DFT results

HCl-covered Si(110):H (one H atop each top-layer Si atom, 4.8 adsorbed HCl per nm²), 1.25 nm^2 surface supercell by rev-vdW-DF2//r²SCAN+rVV10 (remark: a rebuilt layer, which a real surface needn't reach; r2SCAN+rVV10 missed its lab check on level shifts) → vacuum level shift relative to the unmodified surface, referenced to the electrostatic potential deep in the slab 0.79 eV
structurally rearranged fluorine-bearing amorphous Al2O3 with 3.6 oxygen atoms per square nanometer each replaced by 2 F, 1.11 nm^2 surface supercell by RPBE//r²SCAN+rVV10 (remark: a rebuilt layer, which a real surface needn't reach; one patch of a glass that a learned potential made) → vacuum level shift relative to the unmodified surface, referenced to the electrostatic potential deep in the slab 0.30 eV
Ge(100)-p(2×2) + 3.1 HF/nm², adsorbed on the bare buckled-dimer surface, 1.28 nm^2 surface supercell by rev-vdW-DF2//r²SCAN+rVV10 (remark: r2SCAN+rVV10 missed its lab check on level shifts) → vacuum level shift relative to the unmodified surface, referenced to the electrostatic potential deep in the slab 1.07 eV
initially bare monoclinic HfO2(-111), after replacing 5.3 O per nm² by 2 Cl each, 1.31 nm² cell by rev-vdW-DF2//r²SCAN+rVV10 (remark: a rebuilt layer, which a real surface needn't reach) → vacuum level shift relative to the unmodified surface, referenced to the electrostatic potential deep in the slab 2.07 eV
clean InP(110) surface after uptake of 10.9 H atoms/nm², 1.47 nm^2 surface supercell by RPBE//r²SCAN+rVV10 (remark: a rebuilt layer, which a real surface needn't reach; r2SCAN+rVV10 missed its lab check on level shifts) → vacuum level shift relative to the unmodified surface, referenced to the electrostatic potential deep in the slab 0.26 eV
β-Si3N4(10-10) with 1.5 × 10¹⁴ Cl atoms/cm² adsorbed on the previously clean surface, 1.32 nm^2 surface supercell by r²SCAN+rVV10 (remark: a rebuilt layer, which a real surface needn't reach) → vacuum level shift relative to the unmodified surface, referenced to the electrostatic potential deep in the slab -0.24 eV
restructured a-SiO2 with OH groups after adsorption of 0.7 HCl molecules per nm², 1.45 nm^2 surface supercell by rev-vdW-DF2//r²SCAN+rVV10 (remark: one patch of a glass that a learned potential made) → vacuum level shift relative to the unmodified surface, referenced to the electrostatic potential deep in the slab 0.28 eV
clean GaN(10-10) surface after uptake of 2.0 F atoms/nm², 0.99 nm^2 surface supercell by RPBE//r²SCAN+rVV10 → vacuum level shift relative to the unmodified surface, referenced to the electrostatic potential deep in the slab 1.28 eV
HCl-covered hydroxylated anatase TiO2(001) (terminal OH density 4.7 nm⁻², HCl coverage 3.1 nm⁻²), 1.28 nm^2 surface supercell by r²SCAN+rVV10 → vacuum level shift relative to the unmodified surface, referenced to the electrostatic potential deep in the slab 0.16 eV
amorphous InGaZnO4 with 6.0 HF nm⁻² adsorbed on the clean surface, 1.16 nm^2 surface supercell by HSE06//r²SCAN+rVV10 (remark: a rebuilt layer, which a real surface needn't reach; one patch of a glass that a learned potential made) → vacuum level shift relative to the unmodified surface, referenced to the electrostatic potential deep in the slab -0.83 eV
fluorinated m-ZrO2(001), with 7.5 bridging F per nm², after adsorbing 5.6 HF per nm², 1.07 nm^2 surface supercell by HSE06//r²SCAN+rVV10 (remark: a rebuilt layer, which a real surface needn't reach) → vacuum level shift relative to the unmodified surface, referenced to the electrostatic potential deep in the slab -0.02 eV
w-ZnO(10-10) (wurtzite) following HF adsorption on the clean surface to θ = 6.0 nm⁻², 1.34 nm^2 surface supercell by HSE06//r²SCAN+rVV10 (remark: a rebuilt layer, which a real surface needn't reach) → vacuum level shift relative to the unmodified surface, referenced to the electrostatic potential deep in the slab 0.96 eV
initially clean bixbyite In2O3(111) after adsorption of 0.6 HCl/nm², 1.78 nm^2 surface supercell by rev-vdW-DF2//r²SCAN+rVV10 → vacuum level shift relative to the unmodified surface, referenced to the electrostatic potential deep in the slab -0.04 eV
restructured hydroxylated hexagonal La2O3(0001) carrying OH, following ligand exchange of 2.5 OH nm⁻² for F, 1.20 nm^2 surface supercell by r²SCAN+rVV10 → vacuum level shift relative to the unmodified surface, referenced to the electrostatic potential deep in the slab -0.09 eV
monolayer MoS2, after replacing 2.9 S per nm² by Cl, 1.40 nm² cell by RPBE//r²SCAN+rVV10 → vacuum level shift relative to the unmodified surface, referenced to the electrostatic potential deep in the slab -0.13 eV
AlN(10-10), with one OH on each top Al and one H on each top N, after adsorbing 8.6 HCl per nm², 0.93 nm^2 surface supercell by HSE06//r²SCAN+rVV10 (remark: a rebuilt layer, which a real surface needn't reach; the starting surface has a lower form) → vacuum level shift relative to the unmodified surface, referenced to the electrostatic potential deep in the slab 1.57 eV